First-principles data

HSE06-D3(BJ)//r2SCAN+rVV10 predicts that a neutral B atom on Ge's site in Cl-covered Ge(001)-2×1 (1.28 nm² cell) (remark: r2SCAN+rVV10 missed its lab check) has an E(top layer) − E(layer 9) of -0.02 eV, a segregation energy from layer 9 to layer 2, negative if favorable of -0.01 eV, a third-layer segregation energy between the dimer rows, referenced to the ninth layer, negative if favourable of 0.25 eV, an E_seg, 9th → 3rd layer, under a dimer row (negative if favorable) of -0.03 eV, an E_seg, 9th → 4th layer, between dimer rows (negative if favorable) of 0.19 eV and a segregation energy from layer 9 to layer 4 (beneath a dimer row), negative if favorable of -0.13 eV.

rev-vdW-DF2//r2SCAN+rVV10 predicts that a neutral N atom on Si's site in bare Si(001)-2×1 surface (A = 2.36 nm² per surface cell) (remark: r2SCAN+rVV10 missed its lab check; includes a rearrangement of the surface) has an E(top layer) − E(layer 9) of -2.18 eV, a third-layer segregation energy between the dimer rows, referenced to the ninth layer, negative if favourable of 0.07 eV, an E_seg, 9th → 3rd layer, under a dimer row (negative if favorable) of -1.41 eV, an E_seg, 9th → 4th layer, between dimer rows (negative if favorable) of 0.03 eV, a segregation energy from layer 9 to layer 4 (beneath a dimer row), negative if favorable of -1.41 eV and a segregation energy to the 6th atomic layer from the 9th (negative = energetically favored) of -0.11 eV.

RPBE//r2SCAN+rVV10 gives a neutral In atom on Ge's site in Cl-covered Ge(001)-2×1 (1.28 nm² cell) (remark: r2SCAN+rVV10 missed its lab check) an E(top layer) − E(layer 9) of -0.59 eV, a segregation energy from layer 9 to layer 2, negative if favorable of -0.05 eV, a third-layer segregation energy between the dimer rows, referenced to the ninth layer, negative if favourable of -0.28 eV, an E_seg, 9th → 3rd layer, under a dimer row (negative if favorable) of 0.17 eV, an E_seg, 9th → 4th layer, between dimer rows (negative if favorable) of -0.17 eV and a segregation energy from layer 9 to layer 4 (beneath a dimer row), negative if favorable of 0.14 eV.

HSE06-D3(BJ)//r2SCAN+rVV10 gives a neutral Sn atom on Si's site in bare Si(001)-2×1 surface (A = 2.36 nm² per surface cell) (remark: r2SCAN+rVV10 missed its lab check) an E(top layer) − E(layer 9) of -0.91 eV, a segregation energy from layer 9 to layer 2, negative if favorable of -0.26 eV, a third-layer segregation energy between the dimer rows, referenced to the ninth layer, negative if favourable of -0.32 eV, an E_seg, 9th → 3rd layer, under a dimer row (negative if favorable) of 0.02 eV, an E_seg, 9th → 4th layer, between dimer rows (negative if favorable) of -0.25 eV and a segregation energy from layer 9 to layer 4 (beneath a dimer row), negative if favorable of 0.17 eV.

rev-vdW-DF2//r2SCAN+rVV10 predicts that a neutral Al atom on Ge's site in bare Ge(001)-2×1 surface (A = 1.28 nm² per surface cell) (remark: r2SCAN+rVV10 missed its lab check; may include the trapping of the dopant's carrier) has an E(top layer) − E(layer 9) of 0.13 eV, a segregation energy from layer 9 to layer 2, negative if favorable of 0.38 eV, a third-layer segregation energy between the dimer rows, referenced to the ninth layer, negative if favourable of -0.14 eV, an E_seg, 9th → 3rd layer, under a dimer row (negative if favorable) of -0.05 eV, an E_seg, 9th → 4th layer, between dimer rows (negative if favorable) of -0.06 eV and a segregation energy from layer 9 to layer 4 (beneath a dimer row), negative if favorable of 0.04 eV.

RPBE//r2SCAN+rVV10 predicts that a neutral Al atom on Si's site in clean Si(001)-2×1, calculated in a cell of four dimers (1.18 nm² cell) (remark: r2SCAN+rVV10 missed its lab check; may include the trapping of the dopant's carrier) has an E(top layer) − E(layer 9) of -0.88 eV, a segregation energy from layer 9 to layer 2, negative if favorable of -0.32 eV, a third-layer segregation energy between the dimer rows, referenced to the ninth layer, negative if favourable of -0.23 eV, an E_seg, 9th → 3rd layer, under a dimer row (negative if favorable) of -0.53 eV, an E_seg, 9th → 4th layer, between dimer rows (negative if favorable) of -0.05 eV and a segregation energy from layer 9 to layer 4 (beneath a dimer row), negative if favorable of 0.21 eV.

RPBE//r2SCAN+rVV10 predicts that a neutral As atom on Si's site in (2×1) phase of H-covered Si(001) (A = 2.36 nm² per surface cell) (remark: r2SCAN+rVV10 missed its lab check) has an E(top layer) − E(layer 9) of 0.41 eV, a segregation energy from layer 9 to layer 2, negative if favorable of 0.01 eV, a third-layer segregation energy between the dimer rows, referenced to the ninth layer, negative if favourable of 0.10 eV, an E_seg, 9th → 3rd layer, under a dimer row (negative if favorable) of 0.02 eV, an E_seg, 9th → 4th layer, between dimer rows (negative if favorable) of 0.07 eV and a segregation energy from layer 9 to layer 4 (beneath a dimer row), negative if favorable of 0.01 eV.

r2SCAN+rVV10 gives a neutral C atom on Si's site in H-terminated Si(001)-(2×1) under +3.0% in-plane strain (A = 2.51 nm² per surface cell) (remark: this method missed its lab check) an E(top layer) − E(layer 9) of -1.09 eV, a segregation energy from layer 9 to layer 2, negative if favorable of -0.41 eV, a third-layer segregation energy between the dimer rows, referenced to the ninth layer, negative if favourable of 0.56 eV, an E_seg, 9th → 3rd layer, under a dimer row (negative if favorable) of -0.64 eV, an E_seg, 9th → 4th layer, between dimer rows (negative if favorable) of 0.32 eV and a segregation energy from layer 9 to layer 4 (beneath a dimer row), negative if favorable of -0.45 eV.

RPBE//r2SCAN+rVV10 predicts that a neutral Sb atom on Si's site in H-terminated Si(001)-(2×1) under −3.0% biaxial strain (in-plane supercell area of 2.22 nm²) (remark: r2SCAN+rVV10 missed its lab check; a state is metallic, and so sensitive to the k-mesh) has a segregation energy from the ninth atomic layer to the top atomic layer (negative if favourable) of 0.28 eV, a segregation energy from the ninth atomic layer to the second atomic layer (negative if favourable) of 0.02 eV, a segregation energy from the ninth atomic layer to the third atomic layer (between the dimer rows) (negative if favourable) of 0.00 eV, a segregation energy from the ninth atomic layer to the third atomic layer (under a dimer row) (negative if favourable) of 0.06 eV, a segregation energy from the ninth atomic layer to the fourth atomic layer (between the dimer rows) (negative if favourable) of -0.06 eV and a segregation energy from the ninth atomic layer to the fourth atomic layer (under a dimer row) (negative if favourable) of 0.12 eV.

HSE06-D3(BJ)//r2SCAN+rVV10 predicts that a neutral Ge atom on Si's site in H-terminated Si(001)-(2×1) under −3.0% in-plane strain (A = 2.22 nm² per surface cell) (remark: r2SCAN+rVV10 missed its lab check) has an E(top layer) − E(layer 9) of 0.07 eV, a segregation energy from layer 9 to layer 2, negative if favorable of -0.01 eV, a third-layer segregation energy between the dimer rows, referenced to the ninth layer, negative if favourable of -0.02 eV, an E_seg, 9th → 3rd layer, under a dimer row (negative if favorable) of 0.02 eV, an E_seg, 9th → 4th layer, between dimer rows (negative if favorable) of -0.03 eV and a segregation energy from layer 9 to layer 4 (beneath a dimer row), negative if favorable of 0.04 eV.

r2SCAN+rVV10 gives a neutral Ga atom on Si's site in (2×1) phase of Cl-covered Si(001) (A = 2.36 nm² per surface cell) (remark: this method missed its lab check) an E(top layer) − E(layer 9) of -0.07 eV, a segregation energy from layer 9 to layer 2, negative if favorable of 0.04 eV, a third-layer segregation energy between the dimer rows, referenced to the ninth layer, negative if favourable of -0.13 eV, an E_seg, 9th → 3rd layer, under a dimer row (negative if favorable) of 0.11 eV, an E_seg, 9th → 4th layer, between dimer rows (negative if favorable) of -0.08 eV and a segregation energy from layer 9 to layer 4 (beneath a dimer row), negative if favorable of 0.09 eV.

r2SCAN+rVV10 gives a neutral P atom on Si's site in bare Si(001)-2×1 surface (A = 2.36 nm² per surface cell) (remark: this method missed its lab check) an E(top layer) − E(layer 9) of -1.13 eV, a segregation energy from layer 9 to layer 2, negative if favorable of -0.35 eV, a third-layer segregation energy between the dimer rows, referenced to the ninth layer, negative if favourable of 0.01 eV, an E_seg, 9th → 3rd layer, under a dimer row (negative if favorable) of -0.49 eV, an E_seg, 9th → 4th layer, between dimer rows (negative if favorable) of -0.05 eV and a segregation energy from layer 9 to layer 4 (beneath a dimer row), negative if favorable of -0.52 eV.

rev-vdW-DF2//r2SCAN+rVV10 predicts that a neutral Si atom on Ga's site in (001)-oriented GaAs with a clean c(4×4)α surface (A = 1.28 nm² per surface cell) (remark: r2SCAN+rVV10 missed its lab check; the reference has a trapped carrier, so it depends on that one's depth) has an E(top layer) − E(layer 9) of -0.24 eV, a segregation energy from the ninth atomic layer to the third atomic layer (negative if favourable) of -0.62 eV, a segregation energy from the ninth atomic layer to the fifth atomic layer (negative if favourable) of -0.28 eV and a segregation energy from the ninth atomic layer to the seventh atomic layer (negative if favourable) of -0.15 eV.

RPBE//r2SCAN+rVV10 gives a neutral Te atom on Si's site in Cl-covered Si(001)-2×1 (2.36 nm² cell) (remark: r2SCAN+rVV10 missed its lab check; includes a rearrangement of the surface) an E(top layer) − E(layer 9) of -0.95 eV and an E_seg, 9th → 3rd layer, under a dimer row (negative if favorable) of -0.10 eV.

r2SCAN+rVV10 gives a neutral P atom on Ge's site in H-covered Ge(001)-2×1 (1.28 nm² cell) (remark: this method missed its lab check) an E(top layer) − E(layer 9) of -0.21 eV, a segregation energy from layer 9 to layer 2, negative if favorable of -0.22 eV, a third-layer segregation energy between the dimer rows, referenced to the ninth layer, negative if favourable of 0.10 eV, an E_seg, 9th → 3rd layer, under a dimer row (negative if favorable) of -0.27 eV, an E_seg, 9th → 4th layer, between dimer rows (negative if favorable) of 0.05 eV and a segregation energy from layer 9 to layer 4 (beneath a dimer row), negative if favorable of -0.16 eV.

RPBE//r2SCAN+rVV10 gives a neutral As atom on Ge's site in H-covered Ge(001)-2×1 (1.28 nm² cell) (remark: r2SCAN+rVV10 missed its lab check) an E(top layer) − E(layer 9) of 0.08 eV, a segregation energy from layer 9 to layer 2, negative if favorable of -0.15 eV, a third-layer segregation energy between the dimer rows, referenced to the ninth layer, negative if favourable of 0.01 eV, an E_seg, 9th → 3rd layer, under a dimer row (negative if favorable) of -0.15 eV, an E_seg, 9th → 4th layer, between dimer rows (negative if favorable) of -0.03 eV and a segregation energy from layer 9 to layer 4 (beneath a dimer row), negative if favorable of -0.08 eV.

rev-vdW-DF2//r2SCAN+rVV10 gives a neutral Pb atom on Si's site in bare Si(001)-2×1 surface (A = 2.36 nm² per surface cell) (remark: r2SCAN+rVV10 missed its lab check) an E(top layer) − E(layer 9) of -1.83 eV, a segregation energy from layer 9 to layer 2, negative if favorable of -0.59 eV, a third-layer segregation energy between the dimer rows, referenced to the ninth layer, negative if favourable of -0.43 eV, an E_seg, 9th → 3rd layer, under a dimer row (negative if favorable) of -0.28 eV, an E_seg, 9th → 4th layer, between dimer rows (negative if favorable) of -0.32 eV and a segregation energy from layer 9 to layer 4 (beneath a dimer row), negative if favorable of 0.05 eV.

HSE06-D3(BJ)//r2SCAN+rVV10 predicts that a neutral Sb atom on Ge's site in (2×1) phase of Cl-covered Ge(001) (A = 1.28 nm² per surface cell) (remark: r2SCAN+rVV10 missed its lab check; its electronic state is in doubt) has an E(top layer) − E(layer 9) of -0.26 eV, a segregation energy from layer 9 to layer 2, negative if favorable of -0.16 eV, a third-layer segregation energy between the dimer rows, referenced to the ninth layer, negative if favourable of -0.12 eV, an E_seg, 9th → 3rd layer, under a dimer row (negative if favorable) of -0.14 eV, an E_seg, 9th → 4th layer, between dimer rows (negative if favorable) of -0.13 eV and a segregation energy from layer 9 to layer 4 (beneath a dimer row), negative if favorable of -0.05 eV.